Calculated properties

Within GGA-PBEsol, Sb-site Bi in Sc2SbSe (P-6m2, hexagonal) (substituted fraction x = 1/12) is found to have a substitution energy of 0.62 eV.
Within LDA, Te-site Se in La5InTe4 (I4/m, tetragonal) (substituted fraction x = 1/16) (remark: doubtful: it includes the strain energy of another functional's geometry) is found to have a substitution energy of -0.63 eV.
Within N12, Ca-site Y in Sr2CaCu2 (P4/mbm, tetragonal) (substituted fraction x = 1/6) is found to have a substitution energy of 0.30 eV.
Au substituting for Ag in phi-AgIn2 (I4/mcm) (1 in 8) was studied in HSE, where its substitution energy equals -0.45 eV.